Relaxed structures from a DFT study of an O vacancy near the interface of monoclinic ZrO2(001) on amorphous SiO2

They can include metastable forms and reference structures, such as a clean host or a free molecule. Learned potentials proposed many of the starting structures, and made any amorphous part.

A periodic cell (O355Si78Zr100, charge +1, net moment 1 μB), relaxed in HSE06:
533
Lattice="11.6852 11.6515 0 -11.4247 11.6515 0 0 0 26.6745" pbc="T T T"
O 3.393 11.277 0.015
O -0.957 1.848 0.145
O 0.543 4.136 0.088
O -3.579 8.863 0.104
O 8.043 8.905 0.124
O -8.072 11.429 0.101
O 3.028 20.356 0.118
O 1.087 6.844 0.152
O 2.86 8.673 0.244
O -0.547 13.27 0.17
O 0.622 15.784 0.173
O 1.344 18.461 0.246
O 6.526 15.825 0.31
O -5.203 15.829 0.368
O -1.782 5.408 0.517
O -8.613 13.959 0.55
O 0.719 21.035 0.502
O -1.729 16.994 0.614
O 0.569 9.429 0.682
Zr -5.798 11.492 0.702
Zr 5.728 11.486 0.726
O -3.899 11.916 0.664
O 7.59 11.983 0.663
O 5.481 7.085 0.834
O -6.128 7.084 0.851
Zr 3.573 6.82 1.038
Zr -1.513 9.087 1.02
Zr 3.628 18.466 1.033
Zr -1.329 20.712 0.98
Zr 0.806 2.254 1.267
Zr -3.582 4.534 1.291
Zr -3.606 16.167 1.306
Zr 9.325 12.432 1.427
Zr 1.011 13.926 1.409
Zr -6.646 14.856 1.429
Zr -2.219 12.447 1.456
Zr 5.118 14.966 1.46
Zr 0.153 5.653 1.608
Zr -9.113 10.189 1.573
Zr 0.247 17.311 1.641
Zr -4.709 8.034 1.693
Zr 6.892 8.047 1.712
Zr 2.442 10.183 1.677
O 3.683 4.92 1.813
O -10.207 11.976 1.808
O -2.997 14.357 1.826
O 3.865 16.541 1.799
O -5.628 9.814 1.923
O 5.957 9.815 1.925
O 1.419 11.996 1.911
O 8.574 14.366 1.869
O -0.842 7.423 2.032
O -0.671 19.091 2.066
O -1.348 10.794 2.429
O 10.198 10.778 2.417
O -5.91 13.119 2.398
O 5.696 13.191 2.432
O -3.742 6.227 2.486
O -3.633 17.871 2.519
O 0.924 3.828 2.577
O -8.243 8.462 2.608
O 1.01 15.539 2.646
O 3.343 8.469 2.676
O -2.866 8.742 2.746
O 8.707 8.727 2.748
O -0.622 1.755 2.777
O 1.762 6.348 2.797
O -7.648 11.056 2.805
O 3.983 11.092 2.759
O -0.508 13.414 2.819
O 1.936 17.962 2.811
O -5.044 15.682 2.887
O 6.545 15.701 2.86
O 3.493 14.407 3.028
O -1.155 5.16 3.221
O -3.219 12.22 3.314
O 8.343 12.212 3.312
O -7.854 14.528 3.276
O -1.028 16.841 3.29
O 1.39 21.474 3.285
O 1.283 9.834 3.37
O -5.621 7.645 3.538
O 5.954 7.661 3.545
Zr 2.666 4.659 3.738
Zr -1.967 7.043 3.75
Zr -11.19 11.66 3.693
Zr 0.357 11.668 3.747
Zr 2.787 16.274 3.732
Zr -6.666 9.438 3.785
Zr 4.915 9.437 3.807
Zr -4.215 13.961 3.755
Zr 7.375 13.953 3.76
Zr -1.847 18.696 3.773
Zr 4.134 12.75 4.035
Zr -2.816 10.394 4.135
Zr 8.761 10.39 4.126
Zr -7.417 12.717 4.06
Zr -0.588 3.393 4.189
Zr -5.172 5.757 4.216
Zr 1.816 8.002 4.201
Zr -0.494 15.063 4.226
Zr -5.045 17.395 4.226
Zr 1.932 19.664 4.161
O -9.46 12.438 4.447
O 4.375 5.436 4.521
O -4.828 10.112 4.504
O 6.744 10.113 4.508
O 2.105 12.406 4.496
O 4.515 16.997 4.518
O -2.592 3.058 4.557
O -0.216 7.609 4.603
O -2.496 14.712 4.566
O -0.082 19.255 4.613
O 1.321 3.679 5.138
O -3.275 5.995 5.144
O -0.938 10.657 5.089
O 10.632 10.661 5.069
O -5.522 12.991 5.07
O 6.024 12.998 5.066
O -7.883 8.322 5.19
O 3.689 8.334 5.23
O 1.436 15.325 5.154
O -3.146 17.648 5.174
O -0.287 1.486 5.378
O 2.109 6.13 5.441
O -2.499 8.452 5.41
O -7.115 10.807 5.383
O 4.443 10.82 5.378
O -0.152 13.131 5.405
O -4.75 15.462 5.448
O 6.828 15.455 5.424
O 2.244 17.765 5.437
O -2.363 20.107 5.419
O 3.75 13.827 5.847
O 8.358 11.425 5.946
O -7.799 13.718 5.942
O 1.515 20.71 5.938
O -0.964 4.45 5.975
O 1.384 9.048 5.975
O -3.206 11.416 5.958
O -0.85 16.085 6.016
O -5.551 6.657 6.077
O 6.009 6.654 6.103
Zr 1.616 1.746 6.336
Zr -5.21 11.049 6.347
Zr 6.354 11.052 6.342
Zr 1.752 13.406 6.346
Zr -2.987 4.09 6.396
Zr 3.973 6.412 6.438
Zr -0.602 8.683 6.399
Zr -2.881 15.742 6.422
Zr 4.094 18.049 6.423
Zr -0.462 20.331 6.397
Zr 10.121 12.076 6.74
Zr 5.495 14.437 6.743
Zr 0.787 5.107 6.826
Zr -3.788 7.411 6.826
Zr -8.413 9.732 6.782
Zr 3.147 9.742 6.801
Zr -1.445 12.074 6.762
Zr -6.071 14.426 6.762
Zr 0.917 16.759 6.834
Zr -3.656 19.063 6.843
O -4.76 9.202 7.146
O 6.795 9.203 7.149
O -9.378 11.537 7.079
O 2.205 11.562 7.107
O 4.415 4.575 7.192
O -2.366 13.914 7.196
O 9.201 13.917 7.179
O 4.567 16.238 7.203
O -0.129 6.913 7.281
O 0.006 18.565 7.288
O -0.594 10.371 7.681
O -5.182 12.717 7.697
O 6.373 12.727 7.683
O -0.464 22.022 7.668
O 1.657 3.391 7.751
O -2.923 5.716 7.794
O -7.527 8.024 7.798
O 4.031 8.032 7.823
O 1.787 15.046 7.76
O -2.794 17.362 7.827
O 0.125 1.288 7.991
O -6.711 10.594 7.974
O 4.849 10.599 7.975
O 0.252 12.942 8.009
O 7.227 15.3 8.026
O 2.485 5.96 8.081
O -2.106 8.252 8.082
O -4.331 15.3 8.054
O 2.614 17.603 8.074
O -1.973 19.901 8.085
O 9.012 11.734 8.541
O 4.404 14.088 8.537
O 2.149 21.026 8.533
O -0.319 4.743 8.649
O 2.026 9.386 8.551
O -2.542 11.735 8.56
O -7.12 14.108 8.583
O -4.842 7.092 8.713
O 6.718 7.096 8.736
O -0.186 16.399 8.67
Zr -10.444 11.207 8.926
Zr 1.108 11.212 8.942
Zr 8.114 13.543 8.942
Zr 3.354 4.248 9.031
Zr -5.831 8.882 8.992
Zr 5.723 8.883 9.001
Zr -3.442 13.546 8.967
Zr 3.482 15.895 9.025
Zr -1.234 6.566 9.126
Zr -1.105 18.22 9.136
Zr -6.686 12.26 9.327
Zr 4.861 12.262 9.319
Zr 0.164 2.924 9.413
Zr -2.101 9.922 9.398
Zr 9.453 9.926 9.387
Zr 0.287 14.578 9.43
Zr -4.396 5.255 9.463
Zr 2.513 7.627 9.502
Zr -4.267 16.91 9.496
Zr 2.644 19.274 9.49
O -8.691 11.901 9.706
O 2.862 11.896 9.726
O -4.093 9.599 9.782
O 7.463 9.607 9.777
O -1.832 2.438 9.915
O -1.708 14.096 9.943
O -6.281 16.584 9.924
O 5.278 16.573 9.909
O 0.538 7.161 9.969
O 0.672 18.811 9.967
O -0.225 10.229 10.238
O -0.092 21.881 10.226
O 2.027 3.212 10.348
O -4.794 12.512 10.298
O 6.755 12.509 10.28
O -2.537 5.407 10.409
O -7.11 7.81 10.422
O 4.444 7.81 10.442
O 2.153 14.864 10.355
O -2.407 17.076 10.46
O 0.482 0.994 10.598
O -6.356 10.307 10.561
O 5.197 10.305 10.566
O 0.61 12.645 10.615
O -4.018 14.97 10.591
O 7.538 14.963 10.558
O 2.865 5.641 10.683
O 3 17.29 10.671
O -1.772 7.955 10.797
O -1.638 19.616 10.79
O -7.074 13.286 11.109
O 4.479 13.303 11.09
O 2.255 20.569 11.138
O 2.121 8.916 11.153
O -2.517 11.041 11.186
O 9.039 11.046 11.174
O -0.22 3.912 11.285
O -0.092 15.56 11.308
Zr -2.27 3.652 11.618
O -4.799 6.189 11.566
Zr -9.087 12.866 11.582
Zr 2.469 12.869 11.592
O -4.676 17.837 11.59
Zr 4.744 5.972 11.691
Zr -4.433 10.543 11.665
Zr 7.125 10.543 11.659
Zr -2.139 15.309 11.66
Zr 4.883 17.62 11.67
Zr 0.108 8.309 11.772
Zr -5.253 13.874 11.84
Zr 6.305 13.875 11.816
Zr 0.246 19.968 11.762
Zr -7.681 9.545 11.932
Zr 3.872 9.545 11.942
Zr -0.722 11.628 11.893
Zr 10.835 11.63 11.876
Zr 1.562 4.631 12.08
Zr 1.697 16.287 12.08
O -3.964 8.841 12.439
O 7.597 8.837 12.425
O -8.509 11.231 12.371
O 3.055 11.237 12.382
Zr -3.092 7.101 12.473
O 5.174 15.538 12.518
Zr -2.947 18.753 12.465
O 1.465 6.931 12.618
O -6.393 15.526 12.553
O 1.608 18.583 12.605
O -0.469 9.91 12.736
O -0.342 21.567 12.726
O 2.564 2.915 12.901
O -4.18 12.34 12.93
O 7.383 12.346 12.912
O -1.734 13.298 12.886
O 9.827 13.31 12.854
O 2.707 14.576 12.909
O -7.538 7.784 13.037
O -2.144 4.994 13.098
O 4.004 7.786 13.055
O -6.064 10.612 13.13
O 5.499 10.62 13.134
O -3.753 14.74 13.099
O 7.805 14.747 13.066
O -10.737 12.275 13.208
O 0.824 12.276 13.219
O -1.995 16.629 13.162
O -0.854 18.767 13.242
O 3.298 5.457 13.323
O -1 7.117 13.272
O 3.442 17.107 13.307
Si 2.72 6.947 13.635
O 4.933 13.274 13.629
Si -7.402 14.763 13.596
Si 4.175 14.788 13.577
Si 2.865 18.597 13.619
O 0.453 4.825 13.676
O -6.636 13.254 13.653
Si -3.136 13.365 13.707
Si 8.428 13.376 13.677
O 0.604 16.485 13.687
Si -0.912 5.605 13.974
Si -0.751 17.279 13.995
O 1.587 9.885 14.318
Si -6.38 11.706 14.28
Si 5.184 11.73 14.268
O 1.723 21.536 14.299
O -3.259 18.681 14.447
O -3.428 6.991 14.45
Si -10.732 11.346 14.519
Si 0.822 11.348 14.532
O 2.288 7.471 15.109
O -0.69 11.077 15.095
O 10.87 11.074 15.098
O -7.629 11.154 15.099
O 3.926 11.204 15.09
O -7.496 15.212 15.098
O 4.139 15.259 15.074
O 2.435 19.118 15.093
O -3.224 13.333 15.331
O 8.354 13.356 15.298
O -5.285 11.895 15.436
O 6.277 11.932 15.424
O -1.143 5.309 15.552
Si 1.638 8.876 15.602
O -2.466 9.135 15.616
O -0.911 17.076 15.597
Si 1.757 20.513 15.572
O 9.061 9.181 15.69
O -9.925 12.009 15.777
O 1.62 12.006 15.798
Si -3.214 7.704 15.87
Si -3.1 19.383 15.878
O 0.219 20.376 16.027
O 0.113 8.771 16.115
Si -1.111 9.854 16.082
Si -0.961 21.503 16.093
Si -8.639 11.189 16.341
Si 2.929 11.21 16.341
Si -4.536 13.032 16.288
Si 7.054 13.056 16.267
O 6.869 7.907 16.535
O -5.429 14.382 16.497
O 6.169 14.408 16.516
Si 4.783 15.27 16.539
O -4.642 7.905 16.577
Si -6.818 15.233 16.551
O -9.057 9.651 16.698
O 2.549 9.663 16.697
O 4.781 5.145 16.894
O 4.928 16.831 16.909
O -2.363 6.918 17.031
Si -1.197 5.805 17.086
Si -1.058 17.543 17.135
O -2.285 18.583 17.053
O 0.245 6.428 17.466
O -1.32 10.471 17.541
O -7.917 14.586 17.53
O 3.656 14.618 17.481
O 10.394 10.442 17.577
O -8.01 11.94 17.61
O 3.553 11.966 17.611
O 0.309 18.257 17.621
O -6.893 7.741 17.735
O 4.641 7.718 17.724
O -4.234 12.411 17.746
O 7.403 12.401 17.698
Si -5.388 8.349 17.92
Si 6.136 8.364 17.881
Si 4.245 6.168 18.034
O -5.169 9.939 18.026
O 6.361 9.957 17.965
Si 4.356 17.853 18.035
O 2.77 17.746 18.23
O -1.461 4.694 18.276
O 2.67 6.008 18.277
O -1.303 16.385 18.285
Si -8.352 13.314 18.405
Si 3.231 13.361 18.375
O 1.502 1.665 18.743
Si 7.111 11.17 18.734
O 1.656 13.393 18.701
Si 1.193 6.405 18.765
Si -4.493 11.187 18.801
Si 1.332 18.107 18.854
Si 10.16 10.721 19.135
Si -1.451 10.767 19.106
O -4.864 7.709 19.33
O 6.683 7.765 19.299
O 5.037 5.706 19.36
O 1.247 7.867 19.433
O 8.552 10.785 19.384
O -0.625 12.113 19.432
O 5.087 17.374 19.39
O -3.035 10.873 19.456
O 10.912 12.093 19.527
O -7.446 13.378 19.723
O 4.166 13.436 19.677
O 1.424 19.475 19.689
Si -0.78 4.428 19.756
O 0.56 5.347 19.817
Si 0.52 13.169 19.834
Si -0.624 16.096 19.76
O 0.758 16.943 19.821
Si 0.389 1.492 19.909
O -0.759 9.565 19.949
O 6.058 11.562 19.887
O -0.358 2.906 20.048
O -5.571 11.517 19.956
O -0.258 14.555 20.037
O -0.582 21.19 20.011
Si -5.402 6.446 20.183
Si 6.181 6.498 20.164
O -4.192 5.416 20.41
Si 0.692 9.003 20.432
O 1.83 10.189 20.406
O -3.992 17.184 20.43
O -9.717 10.22 20.529
Si 0.855 20.684 20.569
Si -6.602 12.47 20.745
Si 5.004 12.484 20.669
O -1.769 4.808 20.986
O -1.587 16.513 20.998
O 1.327 12.642 21.163
O -10.246 12.655 21.261
O 3.844 11.626 21.446
Si 2.25 11.335 21.469
Si -3.229 4.981 21.629
O -6.045 6.828 21.632
O 5.492 6.886 21.59
Si -9.345 11.344 21.65
O -7.743 11.672 21.616
O -5.617 13.438 21.57
O 5.941 13.39 21.604
Si -3.047 16.693 21.639
O -6.169 15.923 22.108
O 5.339 15.858 22.128
O 0.678 20.244 22.125
O -3.656 15.275 22.211
O 7.858 15.239 22.276
Si -5.164 14.699 22.445
Si 6.351 14.651 22.503
Si 5.075 5.774 22.689
O -3.241 6.187 22.741
Si 5.194 17.362 22.714
O -3.059 17.852 22.8
O 1.856 10.739 22.937
O -9.822 10.709 23.09
O 3.589 5.892 23.258
O 3.704 17.517 23.259
Si 0.899 21.084 23.487
O -5.494 5.814 23.988
O -0.657 10.245 23.954
O 6.113 14.106 24.027
O -5.346 14.152 23.97
O -5.371 17.58 23.965
Si -4.108 6.615 24.057
Si -3.955 18.31 24.088
O -0.526 21.565 24.066
Si 0.923 10.352 24.156
O -4.437 8.177 24.316
O 7.225 8.235 24.338
O 10.364 12.363 24.435
O -0.241 3.026 24.524
O 1.747 4.671 24.459
O -3.262 10.405 24.505
O -1.501 12.51 24.533
O 3.701 12.853 24.522
O 1.751 16.512 24.495
O 8.383 10.494 24.571
O 0.237 14.446 24.599
Si 3.247 5.192 24.686
O -7.87 13.123 24.679
Si 3.308 16.831 24.675
O 1.492 20.138 24.662
O -0.701 5.574 24.821
O 1.375 8.998 24.873
Si -1.821 10.939 24.872
Si 9.909 10.869 24.886
O -0.764 16.92 24.882
Si 4.811 14.006 24.968
Si -6.583 14.106 24.987
O 4.087 15.432 24.964
O 1.134 11.866 25.118
O -7.23 15.577 25.054
Si 0.349 4.399 25.151
Si 0.473 15.941 25.226
Si -0.359 1.64 25.299
O -3.272 6.108 25.348
Si -0.202 13.083 25.274
Si -4.256 9.418 25.352
Si 7.383 9.489 25.37
O -3.228 17.724 25.419
Si 2.749 12.396 25.75
Si -1.734 6.317 25.814
O -5.546 10.259 25.801
O 6.054 10.284 25.818
O -10.276 12.763 25.753
O 3.428 6.221 25.868
Si -1.675 17.823 25.872
O 3.643 17.789 25.879
O -1.314 7.841 26.048
Si -8.639 12.765 26.064
O -1.165 19.32 26.093
Si 1.531 19.94 26.262
Si 1.348 8.372 26.382
O -6.156 13.495 26.446
O -1.568 10.815 26.463
O 10.03 10.852 26.51
O 5.143 13.531 26.509
O 2.268 13.681 26.559
